When a neutral missing titanium atom in HfTiN2 (space group P4/mmm) (pure-element reservoirs, 32-atom supercell) is calculated with DFT (PBEsol) (remark: doubtful: it includes the strain energy of another functional's geometry), the E_form is 3.00 eV. When a neutral aluminum-on-gallium antisite defect in Zn2Ga3AlO8 (space group R-3m) (pure-element reservoirs, 28-atom supercell) is calculated with PBE+D4 (remark: doubtful: it includes the strain energy of another functional's geometry), the E_form is -3.05 eV. We ran MACE-MPA-0 (machine-learned potential) on a neutral Ni-on-Hf antisite in HfNi4As2 (space group P42/mnm) (28-atom cell, from the pure elements) and found that its E_form is 2.34 eV. When a neutral arsenic-on-tin antisite defect in rocksalt SnAs (space group Fm-3m) (As-rich environment, 32 atoms per supercell) is calculated with DFT (PBEsol), the E_form is 0.30 eV. When a neutral As vacancy in LiFeAs (space group P4/nmm) (24-atom cell, from the pure elements) is calculated with DFT (PBEsol) (remark: doubtful), the E_form is 3.05 eV. When a neutral ruthenium-on-titanium antisite defect in TiNbRu2 (space group Fm-3m) (pure-element reservoirs, 32-atom supercell) is calculated with PW91 (remark: doubtful: it includes the strain energy of another functional's geometry), the E_form is 1.41 eV. We ran DFT (PBE) on a neutral missing barium atom in cubic BaZrO3 (space group Pm-3m) (pure-element reservoirs, 40-atom supercell) (remark: doubtful: it includes the strain energy of another functional's geometry) and found that its E_form is 8.12 eV. We ran revPBE+D3(BJ) on a neutral missing magnesium atom in MgSi2 (space group R-3m) (Mg-rich environment, 48 atoms per supercell) (remark: doubtful: it includes the strain energy of another functional's geometry) and found that its E_form is 1.53 eV.